{"compound": "tetragonal Zr8Cu(001) surface", "space_group": "#139", "system": "4.2 Å thick", "method": "hybrid DFT (HSE06)", "electron work function [eV]": 3.62}
{"compound": "trigonal WMoC(10-10) surface", "space_group": "#164", "system": "10.5 Å thick", "method": "DFT (LDA)", "electron work function [eV]": 4.13}
{"compound": "UCoP2", "space_group": "P4/nmm", "system": "(100) surface, 3.7 Å film", "method": "PBEsol+SOC", "N(E) within ~0.2 eV of E_F [states/eV per atom]": 1.705, "maximum atom-resolved spin moment [Bohr magnetons]": 1.387, "maximum absolute local orbital moment [Bohr magnetons]": 1.708}
{"compound": "Mg2TeSe", "space_group": "P4/mmm", "method": "hybrid DFT (HSE06)", "volume per atom [A^3/atom]": 23.3}
{"compound": "Hf3Te2", "space_group": "I4/mmm", "system": "S substituting for Te, 5.56% S", "method": "r2SCAN+D3(BJ)", "cell length a [Å]": 3.663, "c [Å]": 18.21, "doped-site bond distance d_avg, averaged over the 5 nearest neighbours [Å]": 2.631, "relative change in volume per atom [%]": -0.995}
{"compound": "PtCu4Ga", "space_group": "P-3m1", "system": "(11-20) surface, 8.3 Å film", "method": "optB88-vdW", "N(E) within ~0.2 eV of E_F [states/eV per atom]": 0.346}
{"compound": "Ta7Ru6B8", "space_group": "P6/m", "system": "Ga substituting for B (6-fold site), 1 in 16", "method": "DFT (PBEsol)", "N(E) within ~0.4 eV of E_F [states/eV per atom]": 0.420}
{"compound": "tetragonal ordered GaP0.75Sb0.25(100) surface", "space_group": "#121", "system": "5.6 Å thick", "method": "DFT (PBEsol)", "remark": "doubtful: the cells may differ in a second way, such as a distortion that only some of them made, so their differences needn't come from the stated change", "surface energy σ [J/m²]": 0.88}
{"compound": "orthorhombic VCo5(100) surface", "space_group": "#65", "system": "8.7 Å thick", "method": "vdW-DF-cx", "remark": "doubtful", "total magnetic moment per atom [Bohr magnetons per atom]": 0.80}
{"compound": "half-Heusler HfIrSb", "system": "Nb_Hf defect, on 1 of 16 sublattice sites", "method": "r2SCAN+D3(BJ)", "substitution energy E_sub [eV]": 2.18}
{"compound": "Cs2NbBr2I4", "space_group": "C2/m", "system": "(110) surface, 13.6 Å film", "method": "DFT (PBEsol)", "electron work function [eV]": 3.77}
{"compound": "tetragonal Ga2S2Se", "space_group": "#109", "method": "DFT (r2SCAN)", "volume per atom [A^3/atom]": 24.9}
{"compound": "tetragonal RaCdSbF", "space_group": "#129", "system": "neutral Vac_Sb defect, 32-atom cell, μ_i = μ_i(pure element)", "method": "BEEF-vdW", "remark": "doubtful: it includes the strain energy of another functional's geometry", "defect formation energy [eV]": 1.20}
{"compound": "tetragonal NbRuNiAl(100) surface", "space_group": "#119", "system": "6.0 Å thick", "method": "hybrid DFT (HSE06)", "remark": "doubtful: it includes the strain energy of another functional's geometry", "surface energy σ [J/m²]": 2.57}
{"compound": "tetragonal CrRh2Co(100) surface", "space_group": "#139", "system": "3.7 Å thick", "method": "DFT (r2SCAN)", "electron work function [eV]": 4.69}
{"compound": "akimotoite (MgSiO3)", "method": "DSH", "theoretical width of the largest electronic gap close to E_F [eV]": 10.06, "theoretical ε(lowest unoccupied) − ε(highest occupied) [eV]": 10.06, "lab value": "MgSiO3 (enstatite, Pbca): band gap = 8.8 eV (300 K, normal-incidence specular reflectance)"}
{"compound": "CsRbHgF6", "space_group": "P3m1", "system": "neutral H interstitial, 27-atom cell, from the pure elements", "method": "hybrid DFT (HSE06)", "remark": "doubtful: it includes the strain energy of another functional's geometry", "defect formation energy [eV]": -4.98}
{"compound": "HfZrN2", "space_group": "Pmmn", "system": "(100) surface, 14.1 Å film", "method": "DFT (PBEsol)", "surface energy σ [J/m²]": 2.81}
{"compound": "A15 Ti3Ir", "space_group": "Pm-3n", "system": "Re substituting for Ti, 1 in 24", "method": "r2SCAN+SOC", "N(E) within ~0.4 eV of E_F [states/eV per atom]": 1.133}
{"compound": "rhombohedral Rb2HfCl6(10-11) surface", "space_group": "#148", "system": "11.6 Å thick", "method": "DFT (PBEsol)", "EA [eV]": 2.71}
{"compound": "orthorhombic RhAsS", "space_group": "#29", "system": "Ni_Rh defect, on 1 of 8 sublattice sites", "method": "PET-OMat-S+D3(BJ) (machine-learned potential)", "substitution energy E_sub [eV]": 0.96}
{"compound": "monoclinic CuAgZnSiSe2Te2", "space_group": "#5", "method": "BEEF-vdW", "volume per atom [A^3/atom]": 26.8}
{"compound": "tetragonal Li2AgAsS4", "space_group": "#121", "method": "hybrid DFT (HSE06)", "average electron effective mass [m_e]": 0.65}
{"compound": "hexagonal YRh2Zn3", "space_group": "#191", "system": "neutral Vac_Rh defect, calculated in a cell of 36 atoms", "method": "GAM", "N(E) within ~0.4 eV of E_F [states/eV per atom]": 0.641}